Simulation summary

tetragonal CuSc2Se4 [#141] by r2SCAN meta-GGA → cell length a 7.692 Å, c-axis lattice parameter 10.90 Å
triclinic Mo3W5Ta [#2], niobium atom occupying a tantalum lattice site, 1 in every 4 substituted by r2SCAN meta-GGA → cell length a 5.265 Å, unit-cell edge length b 7.107 Å, c-axis lattice parameter 8.240 Å, mean distance between the dopant and its 8 nearest neighbours 2.766 Å, lattice volume change on a per-atom basis 0.011 %
Sr2SnO4 [Cmce], Nb substituting for Sn, 1 in 4 by r2SCAN meta-GGA → cell length a 5.721 Å, unit-cell edge length b 12.50 Å, c-axis lattice parameter 5.832 Å, mean distance between the dopant and its 6 nearest neighbours 2.052 Å, lattice volume change on a per-atom basis 0.235 %
Cd3ZnSeTe3 [Pmm2], Ga substituting for Cd (next to 1 Se and 3 Te), 1 in 12 by r2SCAN meta-GGA → cell length a 4.462 Å, unit-cell edge length b 8.976 Å, c-axis lattice parameter 6.360 Å, mean distance between the dopant and its 4 nearest neighbours 2.724 Å, lattice volume change on a per-atom basis -0.035 %